First-principles data

Crystal  Space group  Case  Method  Surface energy [J/m2]
Li2SnSeS2  Cmc2_1  (111) slab  r2SCAN+rVV10  0.56